Calculated properties

compound & space group & case & theory & remark & result \\
\hline
titanium silicide Ti$_5$Si$_3$ & P6$_3$/mcm & S trapped at a vacancy of Si, S neighbouring 9 Ti and 2 Si, vacancy creation included, S from H$_2$S precursor giving off H$_2$, Si removed to its elemental phase & DFT-r2SCAN & not checked against measurements & solution energy (without zero-point energy) -0.63 eV; solution energy (with zero-point energy) -0.72 eV \\
Au & Fm$\bar{3}$m & interstitial N atom, most stable position, N coordination: 4 Au, N source: N$_2$(g) & DFT-r2SCAN & this method missed its lab check on heats of solution & solution energy (without zero-point energy) 3.86 eV; solution energy (with zero-point energy) 3.88 eV \\
interstitial Ag in organosilicate glass (SiCOH) with a CH3/Si ratio of 2/3 & - & charge state 0, ground-state site in each structural model, averaged over models & DD-PBE0 on r2SCAN geometries & not checked against measurements; the glass is a bond-switching model & solution energy (against a free Ag atom) 0.14 eV \\
Ru-Al compound RuAl & Pm$\bar{3}$m & Nb on the Al site, rich limits from the elemental reference phases or the onset of spontaneous vacancy formation, neglecting secondary compound phases & RPBE on r2SCAN geometries & not checked against measurements & solution energy (Ru-rich, Nb from bulk Nb) -1.42 eV; solution energy (Al-rich, Nb from bulk Nb) -0.15 eV \\
Nb2N & P-31m & interstitial Ge & PBEsol on r2SCAN geometries & not checked against measurements; a lower, disordered structure isn't counted; it pushes an atom of N off its site & solution energy (against bulk Ge) 4.12 eV \\
tantalum nitride Ta$_2$N & P$\bar{3}$1m & Y on the Ta site, rich limits from the elemental reference phases or the onset of spontaneous vacancy formation, neglecting secondary compound phases & DFT-r2SCAN & not checked against measurements & solution energy (Ta-rich, Y from bulk Y) 0.51 eV; solution energy (N-rich, Y from bulk Y) -1.03 eV \\
interstitial Ni atom in sp²-bonded a-BN & - & q = +1 e, Fermi level in mid-gap, arithmetic mean over the global-minimum sites of the cells & PBEsol on r2SCAN geometries & not checked against measurements; the glass is a bond-switching model; the glass settled further in some cells & solution energy (against bulk Ni) 1.41 eV; solution energy (against a free Ni atom) -4.05 eV \\
TaN & P-6m2 & interstitial Zn & optB86b-vdW on r2SCAN geometries & not checked against measurements & solution energy (against bulk Zn) 9.50 eV \\